DFT results

RPA@r2SCAN predicts that intermetallic LiVRhTl (space group F-43m) (remark: doubtful: it includes the strain energy of another functional's geometry) has a formation energy from the elements of -0.10 eV/atom.
LDA gives Ga7AlN4P4 (space group P3m1) (remark: doubtful: it includes the strain energy of another functional's geometry) a formation energy from the elements of -0.43 eV/atom.
rMS-RPBEl gives V4Ga2GeC (space group P-3m1) (remark: doubtful: it includes the strain energy of another functional's geometry) a formation energy from the elements of -0.34 eV/atom.
MACE-MPA-0 (machine-learned potential) gives HfRu5Si4 (space group P4/mmm) a formation energy from the elements of -0.66 eV/atom.
PBEsol predicts that intermetallic NbCoCu4 (space group F-43m) has a formation energy from the elements of 0.08 eV/atom.
LDA gives LaMoN3 (lanthanum molybdenum nitride) (space group Ama2) a formation energy from the elements of -1.20 eV/atom.
PBEsol predicts that Lu3MnFeSb3O14 (space group R-3m) (remark: not the ground state) has a formation energy from the elements of -2.19 eV/atom.
MACE-MPA-0 (machine-learned potential) gives ZrTi5N8 (zirconium titanium nitride) (space group Cmmm) a formation energy from the elements of -1.31 eV/atom.